Relaxed structures from a DFT study of an adatom of Au on free-standing monolayer WSi2N4

They can include metastable forms and reference structures, such as a clean host or a free molecule. Learned potentials proposed many of the starting structures, and made any amorphous part.

A slab (AuN144Si72W36, charge +1), relaxed in HSE06:
253
Lattice="17.3367 0 0 -8.6683 15.014 0 0 0 23" pbc="T T F"
N 1.446 0.834 6.966
N 4.334 0.834 6.971
N 7.224 0.835 6.971
N 10.113 0.834 6.97
N 13.002 0.834 6.966
N 15.892 0.834 6.965
N 0 3.337 6.966
N 2.89 3.337 6.97
N 5.779 3.337 6.971
N 8.668 3.337 6.971
N 11.557 3.337 6.97
N 14.447 3.337 6.966
N -1.445 5.84 6.968
N 1.445 5.839 6.971
N 4.334 5.839 6.971
N 7.224 5.839 6.971
N 10.113 5.839 6.971
N 13.002 5.839 6.97
N -2.89 8.341 6.97
N 0 8.341 6.97
N 2.89 8.341 6.971
N 5.779 8.341 6.971
N 8.668 8.341 6.971
N 11.557 8.341 6.971
N -4.334 10.843 6.97
N -1.445 10.843 6.97
N 1.445 10.843 6.97
N 4.334 10.843 6.971
N 7.224 10.843 6.97
N 10.113 10.843 6.971
N -5.778 13.345 6.968
N -2.889 13.346 6.97
N 0 13.346 6.97
N 2.889 13.345 6.968
N 5.778 13.345 6.966
N 8.669 13.345 6.966
Si 0.001 1.669 7.448
Si 14.446 1.669 7.448
Si -1.445 4.172 7.45
Si -7.222 14.179 7.45
Si 4.333 14.179 7.45
Si 7.224 14.179 7.448
Si 2.89 1.669 7.454
Si 5.779 1.669 7.457
Si 8.668 1.669 7.457
Si 11.557 1.669 7.454
Si 1.445 4.171 7.454
Si 4.335 4.171 7.457
Si 7.224 4.171 7.457
Si 10.112 4.171 7.457
Si 13.002 4.171 7.454
Si -2.89 6.674 7.455
Si 0 6.674 7.455
Si 2.89 6.673 7.457
Si 5.779 6.673 7.457
Si 8.668 6.673 7.457
Si 11.557 6.673 7.457
Si -4.334 9.175 7.456
Si -1.445 9.176 7.456
Si 1.445 9.175 7.456
Si 4.334 9.175 7.457
Si 7.224 9.175 7.457
Si 10.113 9.175 7.457
Si -5.778 11.677 7.455
Si -2.889 11.677 7.456
Si 0 11.677 7.456
Si 2.889 11.677 7.455
Si 5.779 11.677 7.454
Si 8.668 11.677 7.454
Si -4.333 14.18 7.455
Si -1.445 14.18 7.456
Si 1.444 14.18 7.455
N 0.001 1.669 9.187
N 2.888 1.67 9.193
N 5.779 1.669 9.194
N 8.669 1.669 9.194
N 11.559 1.67 9.193
N 14.446 1.669 9.187
N -1.445 4.172 9.189
N 1.445 4.169 9.193
N 4.334 4.17 9.195
N 7.224 4.171 9.195
N 10.113 4.17 9.195
N 13.002 4.169 9.193
N -2.89 6.673 9.193
N 0 6.673 9.193
N 2.89 6.672 9.194
N 5.779 6.673 9.195
N 8.668 6.673 9.195
N 11.557 6.672 9.194
N -4.335 9.175 9.193
N -1.445 9.175 9.193
N 1.445 9.175 9.193
N 4.335 9.175 9.194
N 7.224 9.176 9.195
N 10.112 9.175 9.194
N -5.779 11.678 9.193
N -2.89 11.678 9.193
N 0 11.678 9.193
N 2.89 11.677 9.193
N 5.781 11.678 9.193
N 8.666 11.678 9.193
N -7.222 14.179 9.189
N -4.334 14.18 9.193
N -1.445 14.18 9.193
N 1.445 14.18 9.193
N 4.333 14.179 9.189
N 7.224 14.178 9.187
W 0.001 -0.001 10.424
W 2.89 0 10.432
W 5.779 0 10.435
W 8.668 0 10.435
W 11.557 0 10.432
W 14.446 -0.001 10.424
W -1.445 2.504 10.424
W 1.445 2.503 10.434
W 4.334 2.502 10.435
W 7.224 2.502 10.436
W 10.113 2.502 10.435
W 13.002 2.503 10.434
W -2.889 5.005 10.432
W 0 5.005 10.432
W 2.889 5.005 10.436
W 5.779 5.005 10.436
W 8.668 5.005 10.436
W 11.558 5.005 10.435
W -4.334 7.507 10.435
W -1.445 7.507 10.434
W 1.445 7.507 10.435
W 4.334 7.507 10.436
W 7.224 7.507 10.436
W 10.113 7.507 10.436
W -5.779 10.009 10.435
W -2.889 10.009 10.434
W 0 10.009 10.434
W 2.889 10.009 10.435
W 5.779 10.009 10.435
W 8.668 10.009 10.435
W -7.223 12.511 10.432
W -4.334 12.512 10.434
W -1.445 12.512 10.434
W 1.445 12.512 10.434
W 4.334 12.511 10.432
W 7.224 12.511 10.434
N -0.017 1.658 11.674
N 2.887 1.667 11.677
N 5.778 1.668 11.677
N 8.669 1.668 11.677
N 11.56 1.667 11.677
N 14.465 1.658 11.674
N -1.445 4.167 11.672
N 1.442 4.169 11.677
N 4.333 4.17 11.678
N 7.224 4.17 11.678
N 10.114 4.17 11.678
N 13.005 4.169 11.677
N -2.889 6.672 11.676
N 0 6.672 11.676
N 2.889 6.673 11.677
N 5.779 6.673 11.678
N 8.669 6.673 11.678
N 11.558 6.673 11.677
N -4.334 9.175 11.677
N -1.445 9.175 11.676
N 1.445 9.175 11.677
N 4.334 9.176 11.677
N 7.224 9.176 11.678
N 10.113 9.176 11.677
N -5.78 11.678 11.676
N -2.89 11.678 11.676
N 0 11.678 11.676
N 2.89 11.678 11.676
N 5.779 11.681 11.677
N 8.669 11.681 11.677
N -7.227 14.182 11.672
N -4.335 14.18 11.676
N -1.445 14.18 11.677
N 1.446 14.18 11.676
N 4.337 14.182 11.672
N 7.224 14.2 11.674
Si 0.046 1.696 13.381
Si 2.903 1.672 13.409
Si 5.782 1.669 13.411
Si 8.665 1.669 13.411
Si 11.544 1.672 13.409
Si 14.401 1.695 13.381
Si -1.445 4.18 13.399
Si 1.454 4.181 13.409
Si 4.338 4.173 13.412
Si 7.224 4.171 13.413
Si 10.109 4.173 13.412
Si 12.993 4.181 13.409
Si -2.89 6.677 13.409
Si 0.001 6.677 13.409
Si 2.892 6.675 13.411
Si 5.78 6.672 13.413
Si 8.668 6.672 13.413
Si 11.555 6.675 13.411
Si -4.334 9.176 13.411
Si -1.445 9.177 13.41
Si 1.444 9.176 13.411
Si 4.333 9.172 13.411
Si 7.224 9.17 13.412
Si 10.114 9.172 13.411
Si -5.776 11.675 13.409
Si -2.888 11.677 13.41
Si -0.001 11.677 13.41
Si 2.887 11.675 13.409
Si 5.775 11.663 13.409
Si 8.673 11.664 13.409
Si 7.224 14.126 13.381
Si -7.215 14.175 13.399
Si -4.33 14.179 13.409
Si -1.445 14.179 13.411
Si 1.441 14.179 13.409
Si 4.326 14.175 13.399
N 1.447 0.834 13.905
N 4.337 0.833 13.904
N 7.224 0.833 13.903
N 10.111 0.833 13.904
N 13 0.834 13.905
N 15.892 0.835 13.942
N 0.001 3.339 13.905
N 2.89 3.337 13.904
N 5.779 3.336 13.904
N 8.668 3.336 13.904
N 11.557 3.337 13.904
N 14.446 3.339 13.905
N -1.445 5.838 13.901
N 1.445 5.842 13.904
N 4.334 5.839 13.904
N 7.224 5.839 13.904
N 10.113 5.839 13.904
N 13.002 5.841 13.904
N -2.889 8.342 13.902
N 0 8.342 13.902
N 2.889 8.342 13.903
N 5.778 8.341 13.904
N 8.669 8.341 13.904
N 11.559 8.342 13.903
N -4.334 10.844 13.902
N -1.445 10.844 13.902
N 1.444 10.844 13.902
N 4.332 10.842 13.904
N 7.224 10.843 13.904
N 10.115 10.842 13.904
N -5.78 13.346 13.901
N -2.889 13.345 13.902
N 0 13.345 13.902
N 2.89 13.346 13.901
N 5.777 13.343 13.905
N 8.67 13.343 13.905
Au 15.892 0.843 16.035

A slab (AuN144Si72W36, charge +1), relaxed in HSE06:
253
Lattice="17.3367 0 0 -8.6683 15.014 0 0 0 23" pbc="T T F"
N 1.446 0.834 6.593
N 4.334 0.835 6.592
N 7.224 0.835 6.592
N 10.112 0.834 6.593
N 12.996 0.83 6.57
N 15.899 0.83 6.57
N -0.001 3.336 6.594
N 2.888 3.337 6.595
N 5.779 3.337 6.593
N 8.67 3.337 6.595
N 11.559 3.336 6.594
N 14.447 3.344 6.57
N -1.444 5.84 6.593
N 1.444 5.838 6.596
N 4.334 5.839 6.593
N 7.224 5.839 6.593
N 10.113 5.838 6.595
N 13.002 5.84 6.593
N -2.889 8.342 6.589
N 0.001 8.341 6.592
N 2.89 8.341 6.593
N 5.779 8.341 6.593
N 8.668 8.341 6.593
N 11.557 8.341 6.592
N -4.334 10.843 6.588
N -1.445 10.843 6.588
N 1.445 10.843 6.592
N 4.335 10.844 6.596
N 7.223 10.844 6.595
N 10.112 10.843 6.592
N -5.778 13.345 6.589
N -2.889 13.346 6.588
N -0.001 13.345 6.589
N 2.888 13.345 6.593
N 5.779 13.347 6.594
N 8.669 13.345 6.592
Si 14.447 1.668 7.032
Si 0 1.666 7.075
Si 2.89 1.668 7.078
Si 5.779 1.669 7.078
Si 8.668 1.668 7.078
Si 11.558 1.666 7.075
Si -1.447 4.171 7.075
Si 1.443 4.17 7.081
Si 4.334 4.171 7.079
Si 7.224 4.171 7.079
Si 10.115 4.17 7.081
Si 13.005 4.171 7.075
Si -2.889 6.675 7.075
Si 0 6.673 7.078
Si 2.89 6.672 7.079
Si 5.779 6.673 7.079
Si 8.668 6.672 7.079
Si 11.557 6.673 7.078
Si -4.334 9.176 7.075
Si -1.445 9.176 7.075
Si 1.445 9.175 7.078
Si 4.335 9.175 7.079
Si 7.223 9.175 7.079
Si 10.112 9.175 7.078
Si -5.778 11.677 7.075
Si -2.889 11.678 7.074
Si -0.001 11.677 7.075
Si 2.889 11.677 7.078
Si 5.779 11.679 7.081
Si 8.668 11.677 7.078
Si -7.222 14.179 7.075
Si -4.334 14.18 7.075
Si -1.445 14.18 7.075
Si 1.443 14.179 7.075
Si 4.333 14.181 7.075
Si 7.225 14.181 7.075
N 0.004 1.662 8.816
N 2.89 1.667 8.818
N 5.779 1.668 8.815
N 8.668 1.667 8.818
N 11.554 1.662 8.816
N 14.447 1.668 8.759
N -1.448 4.177 8.816
N 1.439 4.168 8.82
N 4.333 4.171 8.817
N 7.225 4.171 8.817
N 10.118 4.168 8.82
N 13.006 4.177 8.816
N -2.889 6.679 8.814
N -0.001 6.674 8.818
N 2.889 6.672 8.817
N 5.779 6.673 8.817
N 8.669 6.672 8.817
N 11.559 6.674 8.818
N -4.334 9.178 8.813
N -1.445 9.178 8.813
N 1.445 9.175 8.815
N 4.335 9.176 8.817
N 7.223 9.176 8.817
N 10.113 9.175 8.815
N -5.777 11.676 8.812
N -2.889 11.677 8.812
N -0.002 11.676 8.813
N 2.888 11.678 8.818
N 5.779 11.683 8.82
N 8.67 11.678 8.818
N -7.218 14.177 8.814
N -4.332 14.178 8.813
N -1.447 14.178 8.813
N 1.439 14.176 8.814
N 4.327 14.18 8.816
N 7.231 14.18 8.816
W 14.447 0.024 10.043
W 13.023 2.49 10.043
W 15.871 2.49 10.043
W 1.444 2.494 10.055
W 4.336 2.502 10.054
W 7.222 2.502 10.054
W 10.114 2.494 10.055
W -2.889 5.015 10.051
W -0.007 5.008 10.055
W 2.885 5.002 10.056
W 5.779 5.004 10.056
W 8.673 5.002 10.056
W 11.565 5.008 10.055
W -4.334 7.512 10.053
W -1.445 7.512 10.053
W 1.445 7.509 10.054
W 4.334 7.507 10.056
W 7.224 7.507 10.056
W 10.113 7.509 10.054
W -5.777 10.01 10.053
W -2.889 10.011 10.053
W -0.002 10.01 10.053
W 2.888 10.008 10.054
W 5.779 10.015 10.056
W 8.67 10.008 10.054
W -7.219 12.509 10.052
W -4.332 12.511 10.053
W -1.447 12.511 10.053
W 1.44 12.509 10.053
W 4.328 12.516 10.055
W 7.23 12.516 10.055
W -8.659 15.009 10.051
W -5.775 15.011 10.052
W -2.89 15.012 10.053
W -0.004 15.011 10.053
W 2.88 15.009 10.051
N 14.447 1.668 11.156
N -0.011 1.658 11.287
N 2.891 1.666 11.289
N 5.779 1.667 11.294
N 8.667 1.666 11.289
N 11.569 1.658 11.287
N -1.459 4.166 11.287
N 1.437 4.166 11.292
N 4.333 4.169 11.295
N 7.225 4.169 11.295
N 10.121 4.166 11.292
N 13.017 4.166 11.287
N -2.889 6.68 11.288
N -0.001 6.675 11.289
N 2.888 6.672 11.295
N 5.779 6.673 11.296
N 8.67 6.672 11.295
N 11.559 6.675 11.289
N -4.334 9.178 11.293
N -1.445 9.178 11.293
N 1.444 9.176 11.294
N 4.334 9.177 11.295
N 7.224 9.177 11.295
N 10.114 9.176 11.294
N -5.777 11.677 11.293
N -2.89 11.678 11.294
N -0.002 11.677 11.293
N 2.887 11.677 11.289
N 5.779 11.687 11.292
N 8.671 11.678 11.289
N -7.218 14.176 11.288
N -4.333 14.178 11.293
N -1.447 14.178 11.293
N 1.439 14.176 11.288
N 4.331 14.194 11.287
N 7.227 14.194 11.287
Si -0.033 1.667 13.029
Si 2.882 1.667 13.028
Si 5.779 1.668 13.031
Si 8.676 1.667 13.028
Si 11.591 1.667 13.029
Si -1.463 4.143 13.03
Si 13.02 4.143 13.03
Si 1.437 4.166 13.032
Si 4.332 4.17 13.032
Si 7.226 4.17 13.032
Si 10.121 4.166 13.032
Si -2.889 6.666 13.028
Si -0.004 6.667 13.028
Si 2.888 6.672 13.032
Si 5.779 6.673 13.033
Si 8.67 6.672 13.032
Si 11.562 6.667 13.028
Si -4.334 9.173 13.031
Si -1.445 9.173 13.031
Si 1.445 9.175 13.031
Si 4.334 9.177 13.032
Si 7.223 9.177 13.032
Si 10.113 9.175 13.031
Si -5.78 11.679 13.031
Si -2.89 11.678 13.031
Si 0.001 11.679 13.031
Si 2.892 11.684 13.028
Si 5.779 11.687 13.032
Si 8.665 11.684 13.028
Si -7.23 14.183 13.028
Si -4.336 14.18 13.031
Si -1.443 14.18 13.031
Si 1.451 14.183 13.029
Si 4.349 14.209 13.03
Si 7.209 14.209 13.029
N 1.434 0.839 13.502
N 4.331 0.836 13.515
N 7.227 0.836 13.515
N 10.124 0.839 13.502
N -0.008 3.332 13.516
N 2.885 3.336 13.515
N 5.779 3.337 13.517
N 8.673 3.336 13.515
N 11.566 3.332 13.516
N -1.446 5.827 13.502
N 1.442 5.835 13.515
N 4.333 5.838 13.519
N 7.224 5.838 13.519
N 10.116 5.836 13.515
N 13.004 5.827 13.502
N -2.889 8.337 13.515
N 0 8.337 13.515
N 2.889 8.341 13.517
N 5.779 8.342 13.519
N 8.668 8.341 13.517
N 11.558 8.338 13.515
N -4.335 10.843 13.517
N -1.444 10.843 13.517
N 1.448 10.845 13.515
N 4.336 10.848 13.515
N 7.222 10.848 13.515
N 10.11 10.846 13.515
N -5.783 13.348 13.515
N -2.89 13.347 13.517
N 0.004 13.348 13.515
N 2.899 13.353 13.502
N 5.779 13.355 13.516
N 8.659 13.353 13.502
N 13.001 0.833 13.579
N 15.893 0.834 13.579
N 14.447 3.338 13.579
Si 14.447 1.668 14.17
Au 14.45 1.669 16.43

A slab (AuN144Si72W36, net moment 1 μB), relaxed in HSE06:
253
Lattice="17.3367 0 0 -8.6683 15.014 0 0 0 23" pbc="T T F"
N 1.447 0.834 6.598
N 4.334 0.835 6.6
N 7.223 0.835 6.6
N 10.111 0.834 6.598
N 12.996 0.831 6.578
N 15.898 0.831 6.578
N -0.001 3.336 6.6
N 2.889 3.337 6.602
N 5.779 3.337 6.601
N 8.669 3.337 6.602
N 11.558 3.336 6.6
N 14.447 3.343 6.578
N -1.444 5.841 6.598
N 1.445 5.838 6.602
N 4.334 5.839 6.601
N 7.224 5.839 6.601
N 10.113 5.838 6.602
N 13.002 5.841 6.598
N -2.889 8.342 6.597
N 0.001 8.341 6.6
N 2.89 8.341 6.601
N 5.779 8.341 6.601
N 8.668 8.341 6.601
N 11.557 8.341 6.6
N -4.334 10.843 6.597
N -1.445 10.843 6.597
N 1.445 10.843 6.6
N 4.335 10.844 6.602
N 7.223 10.844 6.602
N 10.113 10.843 6.6
N -5.778 13.345 6.597
N -2.889 13.346 6.597
N -0.001 13.345 6.597
N 2.888 13.344 6.598
N 5.779 13.347 6.6
N 8.67 13.344 6.598
Si 0 1.666 7.09
Si 2.889 1.668 7.093
Si 5.779 1.669 7.093
Si 8.668 1.668 7.093
Si 11.558 1.666 7.09
Si 14.447 1.668 7.052
Si -1.447 4.171 7.091
Si 1.443 4.17 7.095
Si 4.334 4.171 7.094
Si 7.224 4.171 7.094
Si 10.115 4.17 7.095
Si 13.004 4.171 7.091
Si -2.889 6.674 7.091
Si 0 6.673 7.093
Si 2.89 6.672 7.094
Si 5.779 6.673 7.094
Si 8.668 6.672 7.094
Si 11.558 6.673 7.093
Si -4.334 9.176 7.091
Si -1.445 9.176 7.091
Si 1.445 9.175 7.093
Si 4.335 9.175 7.094
Si 7.223 9.175 7.094
Si 10.113 9.175 7.093
Si -5.779 11.677 7.091
Si -2.889 11.678 7.091
Si 0 11.677 7.091
Si 2.889 11.678 7.093
Si 5.779 11.679 7.095
Si 8.668 11.678 7.093
Si -7.222 14.179 7.091
Si -4.334 14.18 7.091
Si -1.445 14.18 7.091
Si 1.444 14.179 7.091
Si 4.333 14.181 7.09
Si 7.225 14.181 7.09
N 0.004 1.662 8.825
N 2.89 1.668 8.828
N 5.779 1.668 8.827
N 8.668 1.668 8.828
N 11.554 1.662 8.825
N 14.447 1.668 8.775
N -1.448 4.177 8.825
N 1.441 4.168 8.83
N 4.333 4.171 8.828
N 7.225 4.171 8.828
N 10.117 4.168 8.83
N 13.006 4.177 8.825
N -2.889 6.678 8.825
N 0 6.673 8.828
N 2.889 6.672 8.828
N 5.779 6.673 8.828
N 8.669 6.672 8.828
N 11.558 6.673 8.828
N -4.334 9.177 8.825
N -1.445 9.177 8.825
N 1.445 9.175 8.827
N 4.335 9.176 8.828
N 7.223 9.176 8.828
N 10.113 9.175 8.827
N -5.777 11.677 8.825
N -2.889 11.678 8.824
N -0.002 11.677 8.825
N 2.889 11.678 8.828
N 5.779 11.682 8.83
N 8.669 11.678 8.828
N -7.219 14.177 8.825
N -4.333 14.179 8.825
N -1.446 14.179 8.825
N 1.44 14.177 8.825
N 4.327 14.18 8.825
N 7.231 14.18 8.825
W 5.779 -0.001 10.067
W 14.447 0.023 10.057
W 1.443 2.497 10.069
W 4.334 2.502 10.068
W 7.223 2.502 10.068
W 10.115 2.497 10.069
W 13.022 2.491 10.057
W 15.872 2.491 10.057
W -2.889 5.011 10.065
W -0.006 5.006 10.069
W 2.886 5.003 10.07
W 5.779 5.004 10.07
W 8.672 5.003 10.07
W 11.563 5.006 10.069
W -4.334 7.51 10.067
W -1.445 7.51 10.067
W 1.445 7.507 10.068
W 4.334 7.507 10.07
W 7.224 7.507 10.07
W 10.113 7.507 10.068
W -5.778 10.01 10.067
W -2.889 10.011 10.067
W -0.001 10.01 10.067
W 2.889 10.009 10.068
W 5.779 10.013 10.07
W 8.669 10.009 10.068
W -7.221 12.51 10.067
W -4.333 12.511 10.067
W -1.446 12.511 10.067
W 1.442 12.51 10.067
W 4.331 12.516 10.069
W 7.227 12.516 10.069
W -8.663 15.011 10.065
W -5.776 15.012 10.067
W -0.002 15.012 10.067
W 2.884 15.011 10.065
N 14.447 1.668 11.19
N -0.012 1.659 11.306
N 2.89 1.667 11.306
N 5.779 1.668 11.309
N 8.667 1.667 11.306
N 11.569 1.659 11.306
N -1.458 4.165 11.306
N 1.439 4.167 11.309
N 4.333 4.17 11.31
N 7.225 4.17 11.31
N 10.119 4.167 11.309
N 13.016 4.165 11.306
N -2.889 6.678 11.305
N -0.001 6.674 11.306
N 2.888 6.672 11.31
N 5.779 6.673 11.311
N 8.67 6.672 11.31
N 11.559 6.674 11.306
N -4.334 9.177 11.309
N -1.445 9.177 11.309
N 1.444 9.175 11.309
N 4.334 9.177 11.31
N 7.224 9.177 11.31
N 10.113 9.175 11.309
N -5.777 11.677 11.309
N -2.889 11.678 11.309
N -0.001 11.677 11.309
N 2.888 11.678 11.306
N 5.779 11.685 11.309
N 8.67 11.678 11.306
N -7.219 14.178 11.305
N -4.333 14.179 11.309
N -1.446 14.179 11.309
N 1.441 14.178 11.305
N 4.332 14.194 11.306
N 7.225 14.194 11.306
Si -0.029 1.667 13.042
Si 2.882 1.667 13.041
Si 5.779 1.668 13.044
Si 8.675 1.667 13.041
Si 11.587 1.667 13.042
Si -1.46 4.146 13.042
Si 13.018 4.146 13.042
Si 1.437 4.166 13.045
Si 4.332 4.17 13.045
Si 7.226 4.17 13.045
Si 10.12 4.166 13.045
Si -2.889 6.666 13.042
Si -0.005 6.667 13.041
Si 2.887 6.672 13.045
Si 5.779 6.673 13.045
Si 8.67 6.672 13.045
Si 11.562 6.667 13.041
Si -4.334 9.173 13.043
Si -1.445 9.173 13.043
Si 1.444 9.175 13.044
Si 4.334 9.178 13.045
Si 7.224 9.178 13.045
Si 10.113 9.175 13.044
Si -5.78 11.679 13.043
Si -2.889 11.678 13.043
Si 0.001 11.679 13.043
Si 2.892 11.684 13.041
Si 5.779 11.686 13.045
Si 8.666 11.684 13.041
Si -7.23 14.183 13.042
Si -4.336 14.181 13.043
Si -1.443 14.181 13.043
Si 1.451 14.183 13.042
Si 4.348 14.206 13.042
Si 7.21 14.206 13.042
N 1.436 0.838 13.524
N 4.332 0.835 13.534
N 7.226 0.835 13.534
N 10.122 0.838 13.524
N -0.007 3.333 13.537
N 2.886 3.336 13.535
N 5.779 3.337 13.536
N 8.672 3.336 13.535
N 11.565 3.333 13.537
N -1.446 5.829 13.524
N 1.442 5.836 13.535
N 4.333 5.838 13.537
N 7.224 5.838 13.537
N 10.115 5.836 13.535
N 13.004 5.829 13.524
N -2.889 8.338 13.535
N 0 8.338 13.534
N 2.889 8.341 13.536
N 5.779 8.342 13.537
N 8.668 8.341 13.536
N 11.558 8.338 13.534
N -4.335 10.843 13.536
N -1.444 10.843 13.536
N 1.447 10.845 13.534
N 4.335 10.847 13.535
N 7.223 10.847 13.535
N 10.111 10.845 13.534
N -5.782 13.348 13.535
N -2.889 13.347 13.536
N 0.003 13.348 13.535
N 2.897 13.352 13.524
N 5.779 13.354 13.537
N 8.661 13.352 13.524
N 12.996 0.831 13.6
N 15.898 0.831 13.601
N 14.447 3.344 13.6
Si 14.447 1.668 14.146
Au 14.444 1.669 16.422

A slab (AuN144Si72W36, charge -1), relaxed in r2SCAN+rVV10:
253
Lattice="17.354 0 0 -8.677 15.029 0 0 0 23" pbc="T T F"
N 1.447 0.835 6.633
N 4.339 0.835 6.635
N 7.23 0.835 6.635
N 10.122 0.835 6.633
N 13.011 0.832 6.617
N 15.912 0.832 6.617
N 0 3.34 6.634
N 2.892 3.34 6.636
N 5.785 3.34 6.636
N 8.677 3.34 6.636
N 11.569 3.34 6.634
N 14.462 3.345 6.617
N -1.446 5.846 6.633
N 1.446 5.845 6.636
N 4.338 5.845 6.637
N 7.231 5.845 6.637
N 10.123 5.845 6.636
N 13.015 5.846 6.633
N 0 8.35 6.635
N 2.892 8.349 6.636
N 5.785 8.349 6.637
N 8.677 8.349 6.636
N 11.569 8.35 6.635
N -2.892 8.35 6.634
N -4.339 10.854 6.635
N -1.446 10.854 6.635
N 1.446 10.854 6.635
N 4.338 10.854 6.636
N 7.231 10.854 6.636
N 10.123 10.854 6.635
N -5.784 13.359 6.634
N -2.892 13.359 6.635
N -0.001 13.359 6.634
N 2.891 13.358 6.633
N 5.785 13.359 6.634
N 8.678 13.358 6.633
Si -0.002 1.669 7.137
Si 2.891 1.669 7.135
Si 5.785 1.67 7.135
Si 8.678 1.669 7.135
Si 11.571 1.669 7.137
Si 14.462 1.67 7.106
Si -1.448 4.174 7.137
Si 1.444 4.173 7.137
Si 4.337 4.174 7.136
Si 7.232 4.174 7.136
Si 10.125 4.173 7.137
Si 13.017 4.174 7.137
Si -2.892 6.679 7.134
Si -0.002 6.678 7.135
Si 2.891 6.679 7.136
Si 5.785 6.68 7.136
Si 8.678 6.679 7.136
Si 11.571 6.679 7.135
Si -4.338 9.184 7.134
Si -1.447 9.184 7.134
Si 1.446 9.185 7.135
Si 4.338 9.186 7.136
Si 7.231 9.185 7.136
Si 10.123 9.185 7.135
Si -5.785 11.69 7.134
Si -2.892 11.689 7.134
Si 0 11.69 7.134
Si 2.892 11.691 7.135
Si 5.785 11.692 7.137
Si 8.677 11.691 7.135
Si -7.232 14.195 7.134
Si -4.339 14.194 7.134
Si -1.446 14.194 7.134
Si 1.447 14.195 7.134
Si 4.338 14.196 7.137
Si 7.231 14.196 7.137
N 14.462 1.67 8.826
N -0.001 1.667 8.864
N 2.891 1.67 8.866
N 5.785 1.67 8.866
N 8.678 1.67 8.866
N 11.57 1.667 8.864
N -1.449 4.176 8.864
N 1.446 4.175 8.867
N 4.338 4.175 8.867
N 7.231 4.175 8.867
N 10.123 4.175 8.867
N 13.018 4.176 8.864
N -2.892 6.681 8.865
N 0 6.679 8.866
N 2.892 6.679 8.867
N 5.785 6.68 8.867
N 8.677 6.679 8.867
N 11.57 6.679 8.866
N -4.339 9.185 8.866
N -1.446 9.185 8.866
N 1.446 9.184 8.866
N 4.339 9.185 8.867
N 7.23 9.185 8.867
N 10.123 9.185 8.866
N -5.784 11.689 8.866
N -2.892 11.689 8.865
N -0.001 11.689 8.866
N 2.893 11.69 8.866
N 5.785 11.69 8.867
N 8.676 11.69 8.866
N -7.23 14.193 8.865
N -4.338 14.194 8.866
N -1.447 14.194 8.866
N 1.445 14.193 8.865
N 4.336 14.196 8.864
N 7.233 14.196 8.864
W -0.002 0.001 10.116
W 2.891 0 10.117
W 5.785 0 10.117
W 8.678 0 10.117
W 11.571 0.001 10.116
W 14.462 0.03 10.112
W 1.441 2.504 10.118
W 4.337 2.504 10.117
W 7.232 2.504 10.117
W 10.128 2.504 10.118
W 13.041 2.49 10.112
W 15.882 2.49 10.112
W -2.892 5.008 10.116
W -0.003 5.006 10.118
W 2.89 5.009 10.118
W 5.785 5.009 10.118
W 8.679 5.009 10.118
W 11.572 5.006 10.118
W -4.338 7.513 10.117
W -1.447 7.513 10.117
W 1.445 7.514 10.117
W 4.338 7.515 10.118
W 7.231 7.515 10.118
W 10.124 7.514 10.117
W -5.785 10.019 10.117
W -2.892 10.019 10.117
W 0 10.019 10.117
W 2.892 10.021 10.117
W 5.785 10.022 10.118
W 8.677 10.021 10.117
W -7.232 12.525 10.117
W -4.339 12.524 10.117
W -1.446 12.524 10.117
W 1.447 12.525 10.117
W 4.34 12.529 10.118
W 7.229 12.529 10.118
N 14.462 1.67 11.303
N -0.013 1.666 11.37
N 2.892 1.67 11.367
N 5.785 1.67 11.368
N 8.677 1.67 11.367
N 11.583 1.666 11.37
N -1.457 4.165 11.37
N 1.444 4.173 11.369
N 4.338 4.174 11.368
N 7.231 4.174 11.368
N 10.125 4.173 11.369
N 13.026 4.165 11.37
N -2.892 6.681 11.366
N 0 6.68 11.367
N 2.891 6.68 11.368
N 5.785 6.68 11.369
N 8.678 6.68 11.368
N 11.569 6.68 11.367
N -4.339 9.185 11.368
N -1.446 9.185 11.368
N 1.446 9.185 11.368
N 4.338 9.185 11.368
N 7.231 9.185 11.368
N 10.123 9.185 11.368
N -5.785 11.689 11.368
N -2.892 11.689 11.368
N 0 11.689 11.368
N 2.892 11.689 11.367
N 5.785 11.692 11.369
N 8.677 11.689 11.367
N -7.23 14.193 11.366
N -4.339 14.194 11.368
N -1.446 14.194 11.368
N 1.445 14.193 11.366
N 4.341 14.208 11.37
N 7.228 14.208 11.37
Si -0.024 1.67 13.097
Si 2.886 1.668 13.099
Si 5.784 1.669 13.1
Si 8.683 1.668 13.099
Si 11.593 1.67 13.097
Si -1.458 4.154 13.097
Si 1.439 4.171 13.102
Si 4.336 4.173 13.101
Si 7.233 4.173 13.101
Si 10.13 4.17 13.102
Si 13.027 4.154 13.097
Si -2.893 6.672 13.1
Si -0.005 6.675 13.099
Si 2.89 6.678 13.101
Si 5.785 6.68 13.101
Si 8.679 6.678 13.101
Si 11.574 6.675 13.099
Si -4.338 9.182 13.1
Si -1.447 9.182 13.1
Si 1.445 9.185 13.1
Si 4.338 9.187 13.101
Si 7.231 9.187 13.101
Si 10.124 9.185 13.1
Si -5.786 11.691 13.1
Si -2.892 11.689 13.1
Si 0.001 11.691 13.1
Si 2.894 11.696 13.099
Si 5.785 11.698 13.102
Si 8.675 11.696 13.099
Si -7.237 14.198 13.1
Si -4.341 14.195 13.1
Si -1.444 14.195 13.1
Si 1.452 14.198 13.1
Si 4.35 14.215 13.097
Si 7.219 14.215 13.097
N 1.442 0.838 13.59
N 4.337 0.836 13.597
N 7.232 0.836 13.597
N 10.127 0.838 13.59
N -0.005 3.337 13.601
N 2.89 3.339 13.598
N 5.785 3.34 13.598
N 8.679 3.339 13.598
N 11.574 3.337 13.601
N -1.446 5.839 13.59
N 1.445 5.843 13.598
N 4.338 5.844 13.598
N 7.231 5.844 13.598
N 10.124 5.843 13.598
N 13.015 5.839 13.59
N -2.893 8.348 13.597
N 0 8.348 13.597
N 2.892 8.349 13.598
N 5.785 8.35 13.598
N 8.677 8.349 13.598
N 11.569 8.348 13.597
N -4.339 10.854 13.597
N -1.446 10.854 13.597
N 1.447 10.855 13.597
N 4.339 10.856 13.598
N 7.23 10.856 13.598
N 10.122 10.855 13.597
N -5.786 13.36 13.597
N -2.892 13.36 13.597
N 0.001 13.36 13.597
N 2.897 13.361 13.59
N 5.785 13.364 13.601
N 8.672 13.361 13.59
N 12.995 0.823 13.661
N 15.928 0.823 13.661
N 14.462 3.364 13.661
Si 14.462 1.67 14.102
Au 14.462 1.67 16.383
